Q: What does HSE06 (relaxed in HSE06) give for F on O's site in amorphous Ga-Zn oxide (Ga:Zn = 2:1) (at an O site originally bonded to Ga at 1.85 Å, Ga at 1.92 Å, Zn at 2.20 Å, Zn at 2.24 Å) (remark: a learned potential made the glass; not checked against measurements; one site in one model; may include the glass's own relaxation; includes a lasting rearrangement of the glass)?
A: The E_CBM - E(+1/-1) is -0.66 eV.

Q: What does HSE06 on r2SCAN geometries give for an O atom (bonded to 1 In and 3 Zn; 3.17 Å from the defect) at an O vacancy holding one H (charge -1; as H on metal; the missing O was bonded to 2 Ga and 1 Zn; nearest metals Ga at 2.0 Å, Ga at 2.2 Å, In at 2.6 Å, Zn at 2.6 Å and Ga at 3.3 Å) in InGaZnO4 (amorphous, low density, 5.24 g/cm³) (remark: such values missed their lab check; a learned potential made the glass; it may ionize in a larger cell; metals trap two of the electrons, and in HSE06 such forms are almost never as stable as charge +1)?
A: The NQCC C_Q for ¹⁷O is -1.49 MHz.

Task: estimate the rev-vdW-DF2 result for CHCHCCCHC on Ir(211) (remark: this method missed its lab check).
Answer: ΔE_form (ref. CH4(g) and H2(g)) 5.79 eV

Q: What does LAK on r2SCAN geometries give for an O atom (neighbours Zn at 1.98 Å (which has 4 O), Zn at 2.01 Å (4 O), In at 2.15 Å (5 O), In at 2.33 Å (4 O); 3.18 Å from the defect) at an O vacancy (charge +1; the missing O was bonded to 1 In and 3 Zn; nearest metals Zn at 1.9 Å, Zn at 2.5 Å, In at 2.5 Å, Zn at 2.7 Å and Zn at 3.0 Å) in In-Zn-O in the amorphous phase (In:Zn at. ratio 1:2) (remark: not checked against measurements; a learned potential made the glass; this form is never the stable one in HSE06)?
A: The ¹⁷O isotropic hyperfine coupling constant is -86.0 MHz, the principal value of A(¹⁷O) with the smallest magnitude is -69.0 MHz, the principal value of A(¹⁷O) with the second-largest magnitude is -69.0 MHz and the ¹⁷O hyperfine coupling Azz (largest-magnitude principal value) is -120 MHz.

Task: estimate the ωB97M-V//ωB97X-D3(BJ) result for MnO(g) + e⁻ → Mn(g) + O⁻(g) (remark: not checked against measurements).
Answer: 0 K thermochemical limit for the reaction 2.03 eV

Task: estimate the scalar-relativistic PBE0 result for an isolated neutral Br–Os atom pair (lowest-lying state found, classical elastic scattering, repulsive part of the interaction, vs. relative kinetic energy) (remark: not checked against measurements).
Answer: momentum-transfer cross section at 100 eV 4.84 Å², momentum-transfer cross section at 300 eV 3.17 Å², momentum-transfer cross section at 1000 eV 1.80 Å² and momentum-transfer cross section at 3000 eV 0.997 Å²

Q: What does r2SCAN+rVV10 give for t-phase HfO2 (P42/nmc) with 12.5% Yb (cation-site basis) and 3.12% compensating O vacancies (O-site basis) (zero external stress, random alloy modelled by one Hf28Yb4O62 SQS) (remark: the tetragonal cell is distorted, and is tetragonal only on average)?
A: The effective coordination of Yb atoms is 7.6, the mean Yb bond length is 2.292 Å, the effective coordination of Hf atoms is 6.8, the mean Hf bond length is 2.137 Å, the effective coordination of O atoms is 3.5 and the mean O bond length is 2.154 Å.

Q: What does CCSD(T)//ωB97X-D3(BJ) give for the gas-phase dissociation GaH3(PMe3) → GaH2(PMe3) + H (remark: not checked against measurements)?
A: The 0 K bond dissociation energy is 3.45 eV.

Task: estimate the ωB97M(2)//PBE0-D3(BJ) result for the gas-phase reaction Ga(MeCp)3 → Ga(MeCp)2 + MeCp (remark: not checked against measurements).
Answer: bond dissociation energy at 298 K (as an enthalpy) 251.3 kJ mol⁻¹

Q: What does LC-ωPBE-D3(BJ)/SMD//B3LYP-D4 give for the aqueous cleavage of the Si-O bond of Si(OSiH3)2F-OSiH3 (a cluster model of SiO2) by HF2⁻ (3 further explicit waters, etchant at 1 mol/L, associative path) (remark: this method missed its lab check; B3LYP-D4 and ωB97M-V disagree, so the saddle may be misplaced)?
A: The Gibbs energy of activation at 25 °C taken as the largest increase from the reactants or any preceding minimum is 55.0 kJ mol⁻¹ and the decadic logarithm of the Eyring–Polanyi rate per bond in s⁻¹ at 25 °C with etchant at 1 mol dm⁻³ is 3.2.

Task: estimate the DFT-PBEsol result for antimony substituted for silicon at the (101) twin boundary in MnP-structured NiSi (1.01 nm² per solute atom) (remark: not checked against measurements; the fracture surfaces are metastable).
Answer: Rice-Wang change in cleavage work per impurity atom (negative when embrittling), impurity at its minimum-energy site on either cleaved surface -1.32 eV

Q: What does CCSD(T)//ωB97X-D3(BJ) give for SiH2(CH3)2 + OH → SiH(CH3)2 + H2O (abstraction, gas phase)?
A: The enthalpy change of the reaction at 298 K is -102.8 kJ mol⁻¹.

Task: estimate the rev-vdW-DF2 result for an ordered monolayer of the thiol C7H8S (R-SH → RS* + ½ H2, R = benzyl) on bare Ru(0001) (3.97 molecules per nm², 2 per cell) (remark: this kind of calculation missed its lab check).
Answer: monolayer thickness (top atom of the uncoated surface to top atom of the molecules, excluding H) 6.4 Å

Q: What does ωB97M-V//ωB97X-D3(BJ) give for gaseous AlOCl2 (name: dichlorooxoaluminium)?
A: The weight of O-centered 2p orbitals in the vertical-ionization hole orbital is 93 % and the root-mean-square orbital radius r_rms of the electron removed by vertical ionization is 1.0 Å.

Task: estimate the r2SCAN on HSE06 geometries result for the Os interstitial in diamond cubic silicon (Fd-3m) (charge +1, spin 1/2, about D2d symmetry, nucleus: Si with 4 Si at 2.36 to 2.40 Å and 1 Os at 2.71 Å, 2.71 Å from the atom with the most spin, mean of 4 alike) (remark: sensitive to the k-mesh; the isotropic part lacks core polarization).
Answer: ²⁹Si isotropic hyperfine coupling constant 4.65 MHz and ²⁹Si dipolar hyperfine coupling T (A∥ = a_iso + 2T) 0.48 MHz

Q: What does ωB97X-D3(BJ) give for the gas-phase reaction HfCp2Cl2 + SiF(OH)(OSiH3)2 → Hf(OSiF(OSiH3)2)Cp2Cl + HCl (second reactant: a molecular model of a silanol beside a fluoride; surface modeled: silica)?
A: The d(Hf-Cl) for the reacting bond of reactant 1 is 2.41 Å, the MBO of the reacting Hf–Cl bond in reactant 1 is 1.03, the atomic charge of Hf in the first reactant from Hirshfeld population analysis is 0.51 e, the d(H–O) of the reacting bond in the second reactant is 0.96 Å and the H–O Mayer bond order in the second reactant (reacting bond) is 0.93.